| crystal | system | functional | remark | atomic layer deposition window, upper temperature (scanned 50–400 °C) [°C] |
|---|---|---|---|---|
| thermally activated ALD of Rh on rhodium (111) with a Rh(hexafluoroacetylacetonato)(CO)2 half-cycle followed by the HCOOH half-cycle | doses: 10 Pa for 2 s then 100 Pa for 10 s, with 5 s purges, hfac: hexafluoroacetylacetonate | a mean-field microkinetic model on optB88-vdW//rev-vdW-DF2 (worse than guessing on published processes) | this model missed its lab check; the model has no sink for the precursor's carbon, so any that stays limits growth; no sign that the precursor is stable | 400 |
| Ru(EtCp)2/O3/H2 thermal ALD process for Ru on Ru(10-15) | doses: 10 Pa for 2 s then 100 Pa for 10 s then 100 Pa for 10 s, with 5 s purges | a mean-field microkinetic model on optB88-vdW//rev-vdW-DF2 (worse than guessing on published processes) | this model missed its lab check; every site acts as a step edge in the model; the precursor already loosens a ligand as it lands; the model has no sink for the precursor's carbon, so any that stays limits growth; no sign that the precursor is stable | 400 |